Calculated properties

According to G0W0@ωB97X-D3(BJ)//ωB97X-D3(BJ), gaseous PdF4 (name: palladium tetrafluoride) (remark: not checked against measurements) has a binding energy of occupied level 1 counted down from the HOMO, degenerate levels counted once of 13.4 eV, a binding energy of occupied level 2 counted down from the HOMO, degenerate levels counted once of 13.9 eV, a binding energy of occupied level 3 counted down from the HOMO, degenerate levels counted once of 14.0 eV, a binding energy of occupied level 4 counted down from the HOMO, degenerate levels counted once of 14.3 eV, a binding energy of occupied level 5 counted down from the HOMO, degenerate levels counted once of 14.5 eV and a binding energy of occupied level 6 counted down from the HOMO, degenerate levels counted once of 14.7 eV.
According to G0W0@ωB97X-D3(BJ)//ωB97X-D3(BJ), gaseous BMeI (name: iodo(methyl)boron) (remark: not checked against measurements) has a binding energy of occupied level 1 counted down from the HOMO, degenerate levels counted once of 8.0 eV, a binding energy of occupied level 2 counted down from the HOMO, degenerate levels counted once of 10.1 eV, a binding energy of occupied level 3 counted down from the HOMO, degenerate levels counted once of 10.4 eV, a binding energy of occupied level 4 counted down from the HOMO, degenerate levels counted once of 10.5 eV, a binding energy of occupied level 5 counted down from the HOMO, degenerate levels counted once of 12.1 eV and a binding energy of occupied level 6 counted down from the HOMO, degenerate levels counted once of 12.5 eV.
According to G0W0@ωB97X-D3(BJ)//ωB97X-D3(BJ), gaseous MnCp(CO)(OH2) (name: aqua(carbonyl)(cyclopentadienyl)manganese) (remark: not checked against measurements; a ground state's spin is unsure) has a binding energy of occupied level 1 counted down from the HOMO, degenerate levels counted once of 5.9 eV, a binding energy of occupied level 2 counted down from the HOMO, degenerate levels counted once of 7.2 eV, a binding energy of occupied level 3 counted down from the HOMO, degenerate levels counted once of 7.6 eV, a binding energy of occupied level 4 counted down from the HOMO, degenerate levels counted once of 8.5 eV, a binding energy of occupied level 5 counted down from the HOMO, degenerate levels counted once of 9.5 eV and a binding energy of occupied level 6 counted down from the HOMO, degenerate levels counted once of 9.8 eV.
According to G0W0@ωB97X-D3(BJ)//ωB97X-D3(BJ), gaseous CoF(CO) (name: carbonylfluorocobalt) (remark: not checked against measurements) has a binding energy of occupied level 1 counted down from the HOMO, degenerate levels counted once of 9.2 eV, a binding energy of occupied level 2 counted down from the HOMO, degenerate levels counted once of 9.6 eV, a binding energy of occupied level 3 counted down from the HOMO, degenerate levels counted once of 10.6 eV, a binding energy of occupied level 4 counted down from the HOMO, degenerate levels counted once of 11.1 eV, a binding energy of occupied level 5 counted down from the HOMO, degenerate levels counted once of 12.0 eV and a binding energy of occupied level 6 counted down from the HOMO, degenerate levels counted once of 12.7 eV.
According to G0W0@ωB97X-D3(BJ)//ωB97X-D3(BJ), gaseous Si(OMe)3(dmae) (name: (2-dimethylaminoethoxy)trimethoxysilane) has a binding energy of occupied level 1 counted down from the HOMO, degenerate levels counted once of 8.5 eV, a binding energy of occupied level 2 counted down from the HOMO, degenerate levels counted once of 10.5 eV, a binding energy of occupied level 3 counted down from the HOMO, degenerate levels counted once of 11.0 eV, a binding energy of occupied level 4 counted down from the HOMO, degenerate levels counted once of 11.5 eV, a binding energy of occupied level 5 counted down from the HOMO, degenerate levels counted once of 11.8 eV and a binding energy of occupied level 6 counted down from the HOMO, degenerate levels counted once of 12.0 eV.
At the G0W0@ωB97X-D3(BJ)//ωB97X-D3(BJ) level, gaseous VI4 (name: vanadium tetraiodide) (remark: not checked against measurements) shows a binding energy of occupied level 1 counted down from the HOMO, degenerate levels counted once of 8.8 eV, a binding energy of occupied level 2 counted down from the HOMO, degenerate levels counted once of 9.5 eV, a binding energy of occupied level 3 counted down from the HOMO, degenerate levels counted once of 10.7 eV, a binding energy of occupied level 4 counted down from the HOMO, degenerate levels counted once of 10.7 eV, a binding energy of occupied level 5 counted down from the HOMO, degenerate levels counted once of 10.8 eV and a binding energy of occupied level 6 counted down from the HOMO, degenerate levels counted once of 11.0 eV.
At the G0W0@ωB97X-D3(BJ)//ωB97X-D3(BJ) level, gaseous HfCl3(OiPr) (name: trichloro(isopropoxo)hafnium) (remark: not checked against measurements) shows a binding energy of occupied level 1 counted down from the HOMO, degenerate levels counted once of 11.4 eV, a binding energy of occupied level 2 counted down from the HOMO, degenerate levels counted once of 11.7 eV, a binding energy of occupied level 3 counted down from the HOMO, degenerate levels counted once of 12.1 eV, a binding energy of occupied level 4 counted down from the HOMO, degenerate levels counted once of 12.3 eV, a binding energy of occupied level 5 counted down from the HOMO, degenerate levels counted once of 12.6 eV and a binding energy of occupied level 6 counted down from the HOMO, degenerate levels counted once of 13.0 eV.
At the G0W0@ωB97X-D3(BJ)//ωB97X-D3(BJ) level, gaseous MgF(OH) (name: fluoro(hydroxo)magnesium) shows a binding energy of occupied level 1 counted down from the HOMO, degenerate levels counted once of 11.4 eV.
At the G0W0@ωB97X-D3(BJ)//ωB97X-D3(BJ) level, gaseous Ga(dmae) (name: (2-dimethylaminoethoxo)gallium) shows a binding energy of occupied level 1 counted down from the HOMO, degenerate levels counted once of 7.9 eV.
At the G0W0@ωB97X-D3(BJ)//ωB97X-D3(BJ) level, gaseous Ti(OMe)4(OMe2) (name: (dimethyl ether)tetramethoxotitanium) (remark: not checked against measurements) shows a binding energy of occupied level 1 counted down from the HOMO, degenerate levels counted once of 9.6 eV, a binding energy of occupied level 2 counted down from the HOMO, degenerate levels counted once of 10.1 eV, a binding energy of occupied level 3 counted down from the HOMO, degenerate levels counted once of 10.5 eV, a binding energy of occupied level 4 counted down from the HOMO, degenerate levels counted once of 10.8 eV, a binding energy of occupied level 5 counted down from the HOMO, degenerate levels counted once of 12.7 eV and a binding energy of occupied level 6 counted down from the HOMO, degenerate levels counted once of 13.6 eV.
According to G0W0@ωB97X-D3(BJ)//ωB97X-D3(BJ), gaseous SnMe3I (name: iodotrimethyltin) has a binding energy of occupied level 1 counted down from the HOMO, degenerate levels counted once of 9.3 eV.
At the G0W0@ωB97X-D3(BJ)//ωB97X-D3(BJ) level, gaseous Ta(SH)4 (name: tetrakis(sulfanyl)tantalum) (remark: not checked against measurements) shows a binding energy of occupied level 1 counted down from the HOMO, degenerate levels counted once of 7.3 eV, a binding energy of occupied level 2 counted down from the HOMO, degenerate levels counted once of 9.5 eV, a binding energy of occupied level 3 counted down from the HOMO, degenerate levels counted once of 10.2 eV, a binding energy of occupied level 4 counted down from the HOMO, degenerate levels counted once of 10.5 eV, a binding energy of occupied level 5 counted down from the HOMO, degenerate levels counted once of 11.1 eV and a binding energy of occupied level 6 counted down from the HOMO, degenerate levels counted once of 11.1 eV.
At the G0W0@ωB97X-D3(BJ)//ωB97X-D3(BJ) level, gaseous AsEt2 (name: diethylarsenic) (remark: not checked against measurements) shows a binding energy of occupied level 1 counted down from the HOMO, degenerate levels counted once of 7.9 eV, a binding energy of occupied level 2 counted down from the HOMO, degenerate levels counted once of 9.2 eV, a binding energy of occupied level 3 counted down from the HOMO, degenerate levels counted once of 9.6 eV, a binding energy of occupied level 4 counted down from the HOMO, degenerate levels counted once of 10.5 eV, a binding energy of occupied level 5 counted down from the HOMO, degenerate levels counted once of 12.5 eV and a binding energy of occupied level 6 counted down from the HOMO, degenerate levels counted once of 12.9 eV.
At the G0W0@ωB97X-D3(BJ)//ωB97X-D3(BJ) level, gaseous TiMe2 (name: dimethyltitanium) (remark: not checked against measurements) shows a binding energy of occupied level 1 counted down from the HOMO, degenerate levels counted once of 6.9 eV, a binding energy of occupied level 2 counted down from the HOMO, degenerate levels counted once of 7.7 eV, a binding energy of occupied level 3 counted down from the HOMO, degenerate levels counted once of 8.8 eV, a binding energy of occupied level 4 counted down from the HOMO, degenerate levels counted once of 9.7 eV, a binding energy of occupied level 5 counted down from the HOMO, degenerate levels counted once of 9.8 eV and a binding energy of occupied level 6 counted down from the HOMO, degenerate levels counted once of 13.3 eV.
At the G0W0@ωB97X-D3(BJ)//ωB97X-D3(BJ) level, gaseous SiF2I2 (name: difluorodiiodosilane) shows a binding energy of occupied level 1 counted down from the HOMO, degenerate levels counted once of 10.3 eV, a binding energy of occupied level 2 counted down from the HOMO, degenerate levels counted once of 10.5 eV, a binding energy of occupied level 3 counted down from the HOMO, degenerate levels counted once of 11.0 eV, a binding energy of occupied level 4 counted down from the HOMO, degenerate levels counted once of 11.2 eV, a binding energy of occupied level 5 counted down from the HOMO, degenerate levels counted once of 12.2 eV and a binding energy of occupied level 6 counted down from the HOMO, degenerate levels counted once of 14.2 eV.
At the G0W0@ωB97X-D3(BJ)//ωB97X-D3(BJ) level, gaseous FeCpCl(CO)2 (name: dicarbonylchloro(cyclopentadienyl)iron) (remark: not checked against measurements) shows a binding energy of occupied level 1 counted down from the HOMO, degenerate levels counted once of 8.3 eV, a binding energy of occupied level 2 counted down from the HOMO, degenerate levels counted once of 8.9 eV, a binding energy of occupied level 3 counted down from the HOMO, degenerate levels counted once of 9.0 eV, a binding energy of occupied level 4 counted down from the HOMO, degenerate levels counted once of 10.1 eV, a binding energy of occupied level 5 counted down from the HOMO, degenerate levels counted once of 10.2 eV and a binding energy of occupied level 6 counted down from the HOMO, degenerate levels counted once of 10.3 eV.
At the G0W0@ωB97X-D3(BJ)//ωB97X-D3(BJ) level, gaseous MnCp(CO)(NCMe) (name: (acetonitrile)(carbonyl)(cyclopentadienyl)manganese) (remark: not checked against measurements; a ground state's spin is unsure) shows a binding energy of occupied level 1 counted down from the HOMO, degenerate levels counted once of 5.8 eV, a binding energy of occupied level 2 counted down from the HOMO, degenerate levels counted once of 6.3 eV, a binding energy of occupied level 3 counted down from the HOMO, degenerate levels counted once of 7.1 eV, a binding energy of occupied level 4 counted down from the HOMO, degenerate levels counted once of 7.4 eV, a binding energy of occupied level 5 counted down from the HOMO, degenerate levels counted once of 8.5 eV and a binding energy of occupied level 6 counted down from the HOMO, degenerate levels counted once of 8.6 eV.
At the G0W0@ωB97X-D3(BJ)//ωB97X-D3(BJ) level, gaseous In(iPr)3 (name: triisopropylindium) shows a binding energy of occupied level 1 counted down from the HOMO, degenerate levels counted once of 8.1 eV.
According to G0W0@ωB97X-D3(BJ)//ωB97X-D3(BJ), gaseous Co(C2Me2)(CO)(NO) (name: (2-butyne)(carbonyl)(nitrosyl)cobalt) (remark: not checked against measurements; spin-contaminated) has a binding energy of occupied level 1 counted down from the HOMO, degenerate levels counted once of 7.9 eV, a binding energy of occupied level 2 counted down from the HOMO, degenerate levels counted once of 8.0 eV, a binding energy of occupied level 3 counted down from the HOMO, degenerate levels counted once of 8.2 eV, a binding energy of occupied level 4 counted down from the HOMO, degenerate levels counted once of 8.6 eV, a binding energy of occupied level 5 counted down from the HOMO, degenerate levels counted once of 8.7 eV and a binding energy of occupied level 6 counted down from the HOMO, degenerate levels counted once of 8.9 eV.
At the G0W0@ωB97X-D3(BJ)//ωB97X-D3(BJ) level, gaseous AlCl(NH3) (name: amminechloroaluminium) shows a binding energy of occupied level 1 counted down from the HOMO, degenerate levels counted once of 7.7 eV.
At the G0W0@ωB97X-D3(BJ)//ωB97X-D3(BJ) level, gaseous RhFCl (name: chlorofluororhodium) (remark: not checked against measurements) shows a binding energy of occupied level 1 counted down from the HOMO, degenerate levels counted once of 10.6 eV, a binding energy of occupied level 2 counted down from the HOMO, degenerate levels counted once of 11.0 eV, a binding energy of occupied level 3 counted down from the HOMO, degenerate levels counted once of 11.4 eV, a binding energy of occupied level 4 counted down from the HOMO, degenerate levels counted once of 12.1 eV, a binding energy of occupied level 5 counted down from the HOMO, degenerate levels counted once of 12.3 eV and a binding energy of occupied level 6 counted down from the HOMO, degenerate levels counted once of 13.1 eV.
At the G0W0@ωB97X-D3(BJ)//ωB97X-D3(BJ) level, gaseous Ir(NO) (name: nitrosyliridium) (remark: not checked against measurements) shows a binding energy of occupied level 1 counted down from the HOMO, degenerate levels counted once of 8.1 eV, a binding energy of occupied level 2 counted down from the HOMO, degenerate levels counted once of 8.4 eV, a binding energy of occupied level 3 counted down from the HOMO, degenerate levels counted once of 10.4 eV, a binding energy of occupied level 4 counted down from the HOMO, degenerate levels counted once of 17.0 eV, a binding energy of occupied level 5 counted down from the HOMO, degenerate levels counted once of 18.2 eV and a binding energy of occupied level 6 counted down from the HOMO, degenerate levels counted once of 23.3 eV.
At the G0W0@ωB97X-D3(BJ)//ωB97X-D3(BJ) level, gaseous Te(NMe2)(OH) (name: (dimethylamido)(hydroxo)tellurium) shows a binding energy of occupied level 1 counted down from the HOMO, degenerate levels counted once of 8.1 eV.
According to G0W0@ωB97X-D3(BJ)//ωB97X-D3(BJ), gaseous GeH3(NEt2) (name: (diethylamino)germane) has a binding energy of occupied level 1 counted down from the HOMO, degenerate levels counted once of 8.4 eV, a binding energy of occupied level 2 counted down from the HOMO, degenerate levels counted once of 11.5 eV, a binding energy of occupied level 3 counted down from the HOMO, degenerate levels counted once of 12.1 eV, a binding energy of occupied level 4 counted down from the HOMO, degenerate levels counted once of 12.1 eV, a binding energy of occupied level 5 counted down from the HOMO, degenerate levels counted once of 12.3 eV and a binding energy of occupied level 6 counted down from the HOMO, degenerate levels counted once of 12.7 eV.